Task: estimate the Boltzmann equation in r2SCAN+rVV10 result for Bi4O7 (space group P-1).
Answer: share of the lattice thermal conductivity that is tunnelling between modes at 300 K by the Boltzmann equation in r2SCAN 37.03 %, ratio of the best direction's lattice thermal conductivity to the worst's at 300 K by the Boltzmann equation in r2SCAN 1.62, lattice thermal conductivity in its worst direction at 300 K by the Boltzmann equation in r2SCAN 1.02 W/(m K), mean width of the phonons, as a share of their frequency, at 300 K by the Boltzmann equation in r2SCAN 5.52 %, mean lattice thermal conductivity at 300 K by the Boltzmann equation in r2SCAN 1.34 W/(m K) and mean lattice thermal conductivity in r2SCAN with dispersion forces at 300 K in grains of 20 nm 0.995 W/(m K)

Task: estimate the r2SCAN result for ThB2O5 (space group C2/c).
Answer: lattice thermal conductivity in its best direction at 300 K by the Boltzmann equation in r2SCAN 2.90 W/(m K)